| crystal | symmetry | system | theory | remark | average potential for lithium uptake down to 1.5 V in the random phase approximation [V] |
|---|---|---|---|---|---|
| SnAlF$_{7}$ | Imma | reaction: cathode_Li | the RPA on a reaction (on r²SCAN's orbitals, with some energies from r²SCAN) | from its rivals and with the correction of another form of a product | 3.23 |